Q: What does PBEsol, for the best-conducting or the mean polarisation give for UTc₃C (space group Pm-3m, #221) (wavelength: 633, thickness: 10) (remark: above a zero of ε1 at 0.40 eV that is too damped to count)?
A: The lowest plasmon energy for the most conductive or the average polarisation is 12.59 eV.

Task: estimate the r²SCAN, for the best-conducting or the mean polarisation result for ReLuSi (space group Pnma).
Answer: lowest plasmon energy for the most conductive or the average polarisation 19.33 eV

Q: What does r²SCAN+rVV10, for the best-conducting or the mean polarisation give for Y2AsPo5 (space group Amm2)?
A: The lowest plasmon energy for the most conductive or the average polarisation is 15.29 eV.

Task: estimate the r²SCAN, for the best-conducting or the mean polarisation result for ThCTe (space group C2/m).
Answer: lowest plasmon energy for the most conductive or the average polarisation 15.90 eV